Simulation summary

When CsRbAu2Cl2F4 (Cm) is calculated with DFT (PBEsol), the GH is 3.42 GPa, the modulus of elasticity (Hill average) is 9.21 GPa, the highest Γ-point phonon frequency of the simulation cell is 581.6 cm^-1, the formation energy referenced to the C2/m phases of CsAuClF₂ and RbAuClF₂ is 0.851 meV per atom, the Poisson's ratio (Voigt–Reuss–Hill average) is 0.344 and the isotropic aggregate VP is 1.714 km s⁻¹.
When PdNiSn₄ (P4/mmm, No. 123) is calculated with MACE-MPA-0 (machine-learned potential), the GH is 21.44 GPa, the modulus of elasticity (Hill average) is 58.82 GPa, the stiffness matrix element C11 is 102.6 GPa, the stiffness matrix element C12 is 74.82 GPa, the stiffness matrix element C13 is 51.04 GPa and the stiffness matrix element C33 is 126.7 GPa.
When AgPbP (R3m, No. 160) is calculated with PET-OMat-S+D3(BJ) (machine-learned potential), the GH is 11.28 GPa, the modulus of elasticity (Hill average) is 30.76 GPa, the stiffness matrix element C11 is 52.18 GPa, the stiffness matrix element C12 is 13.28 GPa, the stiffness matrix element C13 is 23.38 GPa and the stiffness matrix element C33 is 166.0 GPa.
We ran PBEsol+SOC on FrCsAgTlCl₆ (F4̄3m, No. 216) and found that its GH is 11.39 GPa, its modulus of elasticity (Hill average) is 30.62 GPa, its stiffness matrix element C11 is 48.64 GPa, its stiffness matrix element C12 is 24.72 GPa, its stiffness matrix element C44 is 11.03 GPa and its Poisson's ratio (Voigt–Reuss–Hill average) is 0.344.
We ran MACE-MPA-0+D3(BJ) (machine-learned potential) on LiGaSTe (Cc) and found that its GH is 16.13 GPa, its modulus of elasticity (Hill average) is 42.58 GPa, its Poisson's ratio (Voigt–Reuss–Hill average) is 0.320, its isotropic aggregate VP is 3.846 km s⁻¹, its transverse elastic wave velocity in the polycrystal is 1.978 km s⁻¹ and its elastic Debye temperature θD is 229.3 K.
When ScVO4 (Cmcm) is calculated with PET-OMAD-S (machine-learned potential), the GH is 46.37 GPa, the modulus of elasticity (Hill average) is 117.5 GPa, the relative total energy (I41/a phase taken as zero) is -7.91 meV per atom, the Poisson's ratio (Voigt–Reuss–Hill average) is 0.267, the isotropic aggregate VP is 6.524 km s⁻¹ and the transverse elastic wave velocity in the polycrystal is 3.681 km s⁻¹.
When ordered GaAs₀.₇₅P₀.₂₅ (Cm, No. 8) is calculated with PET-OMAD-S (machine-learned potential), the GH is 38.72 GPa, the modulus of elasticity (Hill average) is 97.31 GPa, the highest Γ-point phonon frequency of the simulation cell is 333.3 cm^-1, the formation energy referenced to the P63mc phases of GaAs and GaP is 4.660 meV per atom, the Poisson's ratio (Voigt–Reuss–Hill average) is 0.257 and the theoretical Vickers hardness (Hv, empirical model) is 5.846 GPa.
We ran MACE-MPA-0 (machine-learned potential) on AgCo4Sn (F-43m) and found that its GH is 45.07 GPa, its modulus of elasticity (Hill average) is 122.4 GPa, its stiffness matrix element C11 is 195.8 GPa, its stiffness matrix element C12 is 118.2 GPa, its stiffness matrix element C44 is 49.84 GPa and its Poisson's ratio (Voigt–Reuss–Hill average) is 0.358.
We ran DFT (PBEsol) on ordered KTa₀.₅Nb₀.₅O₃ (R3m, No. 160) and found that its GH is 55.16 GPa, its modulus of elasticity (Hill average) is 148.2 GPa, its stiffness matrix element C11 is 270.9 GPa, its stiffness matrix element C12 is 117.0 GPa and its stiffness matrix element C13 is 92.79 GPa.
We ran SevenNet-l3i5 (machine-learned potential) on NbRhNi₂ (P4/mmm, No. 123) and found that its GH is 60.41 GPa, its modulus of elasticity (Hill average) is 166.6 GPa, its stiffness matrix element C11 is 309.1 GPa, its stiffness matrix element C12 is 205.4 GPa, its stiffness matrix element C13 is 192.6 GPa and its stiffness matrix element C33 is 270.9 GPa.
When RbNaCdO₂ (C2/m, No. 12) is calculated with MACE-MPA-0 (machine-learned potential), the GH is 17.55 GPa, the modulus of elasticity (Hill average) is 45.14 GPa, the Poisson's ratio (Voigt–Reuss–Hill average) is 0.286, the isotropic aggregate VP is 3.634 km s⁻¹, the transverse elastic wave velocity in the polycrystal is 1.990 km s⁻¹ and the elastic Debye temperature θD is 247.8 K.
When BaSrZn2In2 (P-3m1) is calculated with PET-OMat-S (machine-learned potential), the GH is 15.88 GPa, the modulus of elasticity (Hill average) is 40.31 GPa, the stiffness matrix element C11 is 64.60 GPa, the stiffness matrix element C12 is 20.97 GPa, the stiffness matrix element C13 is 17.60 GPa and the stiffness matrix element C33 is 33.97 GPa.
When Mo₄Cu (I4/m, No. 87) is calculated with PET-OMat-S (machine-learned potential), the GH is 60.03 GPa, the modulus of elasticity (Hill average) is 164.6 GPa, the stiffness matrix element C11 is 297.2 GPa, the stiffness matrix element C12 is 151.8 GPa, the stiffness matrix element C13 is 173.3 GPa and the stiffness matrix element C33 is 321.5 GPa.
We ran PET-OMAD-S (machine-learned potential) on Ba₂SrSi₆ (R3̄, No. 148) and found that its GH is 32.51 GPa, its modulus of elasticity (Hill average) is 80.78 GPa, its highest Γ-point phonon frequency of the simulation cell is 412.8 cm^-1, its formation energy referenced to the P3̄m1 phases of BaSi₂ and SrSi₂ is 3.734 meV per atom, its Poisson's ratio (Voigt–Reuss–Hill average) is 0.242 and its isotropic aggregate VP is 4.841 km s⁻¹.
We ran DFT (PBEsol) on Li₂CdPbO₄ (I4̄2m, No. 121) and found that its GH is 21.11 GPa, its modulus of elasticity (Hill average) is 56.32 GPa, its stiffness matrix element C11 is 152.4 GPa, its stiffness matrix element C12 is 70.35 GPa and its stiffness matrix element C13 is 59.79 GPa.
When NbW₃CN₃ (Amm2, No. 38) is calculated with MACE-MPA-0 (machine-learned potential), the GH is 151.0 GPa, the modulus of elasticity (Hill average) is 399.6 GPa, the Poisson's ratio (Voigt–Reuss–Hill average) is 0.323, the isotropic aggregate VP is 6.387 km s⁻¹, the transverse elastic wave velocity in the polycrystal is 3.264 km s⁻¹ and the elastic Debye temperature θD is 501.5 K.
We ran DFT (PBEsol) on PbGe₂Si₅ (Pmm2, No. 25) and found that its GH is 44.92 GPa, its modulus of elasticity (Hill average) is 111.9 GPa, its Poisson's ratio (Voigt–Reuss–Hill average) is 0.246, its isotropic aggregate VP is 5.438 km s⁻¹, its transverse elastic wave velocity in the polycrystal is 3.157 km s⁻¹ and its elastic Debye temperature θD is 368.4 K.
When K₂CrH₅ (P4/mmm, No. 123) is calculated with DFT (PBEsol) (remark: not the ground state), the GH is 15.15 GPa, the modulus of elasticity (Hill average) is 36.96 GPa, the stiffness matrix element C11 is 43.18 GPa, the stiffness matrix element C12 is 4.12 GPa, the stiffness matrix element C13 is 9.12 GPa and the stiffness matrix element C33 is 75.31 GPa.
When RuNi₇ (Fm3̄m, No. 225) is calculated with SevenNet-0 (machine-learned potential), the GH is 76.71 GPa, the modulus of elasticity (Hill average) is 208.5 GPa, the stiffness matrix element C11 is 303.6 GPa, the stiffness matrix element C12 is 218.2 GPa, the stiffness matrix element C44 is 113.5 GPa and the Poisson's ratio (Voigt–Reuss–Hill average) is 0.359.
We ran DFT (PBEsol) on K₂HgBr₂Cl₂ (C2/m, No. 12) and found that its GH is 7.58 GPa, its modulus of elasticity (Hill average) is 20.18 GPa, its highest Γ-point phonon frequency of the simulation cell is 249.2 cm^-1, its Poisson's ratio (Voigt–Reuss–Hill average) is 0.330, its isotropic aggregate VP is 2.759 km s⁻¹ and its transverse elastic wave velocity in the polycrystal is 1.389 km s⁻¹.
When InGaBr6 (C2) is calculated with PET-MAD-S 1.6+D3(BJ) (machine-learned potential), the GH is 10.03 GPa, the modulus of elasticity (Hill average) is 25.22 GPa and the Poisson's ratio (Voigt–Reuss–Hill average) is 0.258.
We ran SevenNet-0 (machine-learned potential) on YScF₆ (Fm3̄m, No. 225) and found that its GH is 33.95 GPa, its modulus of elasticity (Hill average) is 89.79 GPa, its stiffness matrix element C11 is 211.2 GPa, its stiffness matrix element C12 is 20.87 GPa, its stiffness matrix element C44 is 14.09 GPa and its Poisson's ratio (Voigt–Reuss–Hill average) is 0.323.
We ran PET-MAD-S 1.6 (machine-learned potential) on SnHfSi₂O₈ (Cmm2, No. 35) and found that its GH is 143.7 GPa, its modulus of elasticity (Hill average) is 359.7 GPa, its Poisson's ratio (Voigt–Reuss–Hill average) is 0.252, its isotropic aggregate VP is 8.037 km s⁻¹, its transverse elastic wave velocity in the polycrystal is 4.628 km s⁻¹ and its elastic Debye temperature θD is 711.9 K.
When YScAu (I4mm, No. 107) is calculated with SevenNet-l3i5 (machine-learned potential), the GH is 18.36 GPa, the modulus of elasticity (Hill average) is 49.32 GPa, the stiffness matrix element C11 is 84.20 GPa, the stiffness matrix element C12 is 49.46 GPa, the stiffness matrix element C13 is 41.87 GPa and the stiffness matrix element C33 is 54.37 GPa.